InGaZnO4 (amorphous), O atom (bonded to 1 Ga and 3 Zn; 3.75 Å from the defect) at interstitial H (charge -1; as a hydroxyl; nearest metals Ga at 2.4 Å, Ga at 2.4 Å, Zn at 2.6 Å, Zn at 3.1 Å and Zn at 3.1 Å) / r2SCAN (remark: such values missed their lab check; a learned potential made the glass; metals trap two of the electrons, and in HSE06 such forms are almost never as stable as charge +1; includes a lasting rearrangement of the glass) / quadrupole coupling C_Q of ¹⁷O -2.49 MHz / field-gradient asymmetry η 0.52